- m-hafnia, (In_Hf + Cu_i) complex, charge +1, spin 1/2, about C1 symmetry, nucleus: O with 1 Cu at 1.91 Å and 3 Hf at 2.13 to 2.20 Å, 1.91 Å from the atom with the most spin: HSE06 ¹⁷O A_iso -32.2 MHz, ¹⁷O anisotropic HFCC A_aniso (A∥ = A_iso + 2A_aniso) -15.9 MHz, electric quadrupole interaction constant eQV_zz/h of O-17 -3.03 MHz, ηQ 0.53, local spin population from Voronoi analysis 0.086 electrons, PAW-sphere s spin population of the atom 0.004 electrons
- monoclinic zirconium dioxide (P2_1/c), Cr_Zr, charge +1, spin 1/2, about C1 symmetry, nucleus: O with 1 Cr at 1.62 Å and 2 Zr at 2.43 to 2.58 Å, 1.62 Å from the atom with the most spin: r2SCAN on HSE06 geometries (remark: in a test radical the isotropic part was over 25% off the all-electron value) ¹⁷O A_iso 16.0 MHz, ¹⁷O anisotropic HFCC A_aniso (A∥ = A_iso + 2A_aniso) -5.82 MHz
- α-Al2O3 (R-3c), N on O's site next to Zr on Al's site, charge +1, spin 1/2, about C1 symmetry, nucleus: O with 4 Al at 1.86 to 1.98 Å, 2.66 Å from the atom with the most spin: r2SCAN on HSE06 geometries (remark: in a test radical the isotropic part was over 25% off the all-electron value) ¹⁷O A_iso -5.03 MHz, ¹⁷O anisotropic HFCC A_aniso (A∥ = A_iso + 2A_aniso) -4.57 MHz